Computed values

Within r²SCAN+rVV10, tin(IV) sulfide (P-3m1, #164) (1T, tension along [0001], other stresses relaxed) is found to have a length of the most stretched Sn–S bond at 0% tensile strain of 2.572 Å, a length of the most stretched Sn–S bond at 1% tensile strain of 2.572 Å, a length of the most stretched Sn–S bond at 2.5% tensile strain of 2.572 Å, a length of the most stretched Sn–S bond at 5% tensile strain of 2.573 Å, a length of the most stretched Sn–S bond at 7.5% tensile strain of 2.572 Å and a length of the most stretched Sn–S bond at 8.8% tensile strain of 2.573 Å.